InGaZnO₄ (amorphous), In atom (with a share of the trapped electrons; neighbours O at 2.09, 2.18, 2.28 and 2.44 Å; nearest metal Zn at 2.54 Å; 4.86 Å from the defect) at an O vacancy holding one H (charge -1; as H on metal; the missing O was bonded to 1 Ga and 3 Zn; nearest metals Zn at 1.8 Å, Zn at 1.9 Å, Zn at 2.0 Å, Ga at 3.0 Å and In at 3.3 Å)
functional: r²SCAN
remark: not checked against measurements; a learned potential made the glass; it may ionize in a larger cell; metals trap two of the electrons, and in HSE06 such forms are almost never as stable as charge +1; without the cell's charged background, about 0.2 eV higher per unit of positive charge; with the core hole its sign may differ
initial-state In 1s binding-energy shift (relative to its element's mean in the defect-free film): -0.11 eV
initial-state In 1s binding-energy shift (relative to the same atom without the defect): -0.38 eV

amorphous multicomponent oxide with In, Ga and Zn cations in a mole ratio of 2:1:1, In atom (bonded to 6 O; 2.66 Å from the defect) at interstitial H (charge +1; as a hydroxyl; nearest metals Zn at 2.4 Å, Ga at 2.5 Å, In at 2.6 Å, In at 2.7 Å and In at 2.7 Å)
functional: r²SCAN
remark: not checked against measurements; a learned potential made the glass; without the cell's charged background, about 0.2 eV higher per unit of positive charge; with the core hole its sign may differ
initial-state In 1s binding-energy shift (relative to its element's mean in the defect-free film): -0.05 eV
initial-state In 1s binding-energy shift (relative to the same atom without the defect): 0.22 eV

amorphous multicomponent oxide with In, Ga and Zn cations in a mole ratio of 3:1:2, In atom (bonded to 5 O; 2.79 Å from the defect) at interstitial H (charge -1; as H on metal; nearest metals In at 1.7 Å, Zn at 2.4 Å, Zn at 2.4 Å, Zn at 2.5 Å and In at 2.8 Å)
functional: r²SCAN
remark: not checked against measurements; a learned potential made the glass; usually not the lowest form at this charge; without the cell's charged background, about 0.2 eV higher per unit of positive charge; with the core hole its sign may differ
initial-state In 1s binding-energy shift (relative to its element's mean in the defect-free film): 0.13 eV
initial-state In 1s binding-energy shift (relative to the same atom without the defect): -0.09 eV

amorphous In-Ga-Zn oxide (In:Ga:Zn = 3:1:1), In atom (bonded to 6 O; 3.57 Å from the defect) at interstitial H (charge -1; as H on metal; nearest metals Ga at 1.6 Å, Ga at 2.1 Å, Ga at 3.1 Å, In at 3.2 Å and In at 3.2 Å)
functional: r²SCAN
remark: not checked against measurements; a learned potential made the glass; usually not the lowest form at this charge; without the cell's charged background, about 0.2 eV higher per unit of positive charge; with the core hole its sign may differ
initial-state In 1s binding-energy shift (relative to its element's mean in the defect-free film): 0.02 eV
initial-state In 1s binding-energy shift (relative to the same atom without the defect): 0.00 eV

In₂O₃ (amorphous), In atom (bonded to 6 O; to 5 O without the defect; 2.52 Å from the defect) at interstitial H (charge +1; as a hydroxyl; nearest metals In at 2.5 Å, In at 2.6 Å, In at 2.7 Å, In at 2.8 Å and In at 3.0 Å)
functional: r²SCAN
remark: not checked against measurements; a learned potential made the glass; without the cell's charged background, about 0.2 eV higher per unit of positive charge; with the core hole its sign may differ
initial-state In 1s binding-energy shift (relative to its element's mean in the defect-free film): -0.08 eV
initial-state In 1s binding-energy shift (relative to the same atom without the defect): 0.25 eV

amorphous multicomponent oxide with In, Ga and Zn cations in a mole ratio of 4:2:3, In atom (with a share of the trapped electrons; neighbours O at 2.18, 2.21 and 2.21 Å; nearest metal Zn at 2.65 Å; 3.98 Å from the defect) at an O vacancy holding one H (charge -1; as H on metal; the missing O was bonded to 2 In and 2 Zn; nearest metals Zn at 1.8 Å, Zn at 1.9 Å, In at 2.1 Å, In at 2.5 Å and Zn at 3.6 Å)
functional: r²SCAN
remark: not checked against measurements; a learned potential made the glass; it may ionize in a larger cell; metals trap two of the electrons, and in HSE06 such forms are almost never as stable as charge +1; without the cell's charged background, about 0.2 eV higher per unit of positive charge; with the core hole its sign may differ
initial-state In 1s binding-energy shift (relative to its element's mean in the defect-free film): 0.36 eV
initial-state In 1s binding-energy shift (relative to the same atom without the defect): 0.17 eV

amorphous multicomponent oxide with In, Ga and Zn cations in a mole ratio of 3:2:1, In atom (with a share of the trapped electrons; neighbours O at 2.08, 2.20 and 2.32 Å; nearest metal In at 3.14 Å; 1.65 Å from the defect) at an O vacancy (charge 0; the missing O was bonded to 2 In and 1 Ga; nearest metals In at 1.7 Å, In at 1.8 Å, Ga at 2.4 Å, In at 3.0 Å and Ga at 3.4 Å)
functional: r²SCAN
remark: not checked against measurements; a learned potential made the glass; with the core hole its sign may differ
initial-state In 1s binding-energy shift (relative to its element's mean in the defect-free film): 0.10 eV
initial-state In 1s binding-energy shift (relative to the same atom without the defect): 0.17 eV

amorphous multicomponent oxide with In, Ga and Zn cations in a mole ratio of 2:2:1, In atom (bonded to 6 O; to 5 O without the defect; 2.94 Å from the defect) at interstitial H (charge -1; as a hydroxyl; nearest metals In at 2.6 Å, Ga at 2.7 Å, In at 2.8 Å, In at 2.9 Å and In at 2.9 Å)
functional: r²SCAN
remark: not checked against measurements; a learned potential made the glass; the structure isn't a minimum in HSE06; metals trap two of the electrons, and in HSE06 such forms are almost never as stable as charge +1; includes a lasting rearrangement of the glass; without the cell's charged background, about 0.2 eV higher per unit of positive charge; with the core hole its sign may differ
initial-state In 1s binding-energy shift (relative to its element's mean in the defect-free film): 0.03 eV
initial-state In 1s binding-energy shift (relative to the same atom without the defect): 0.06 eV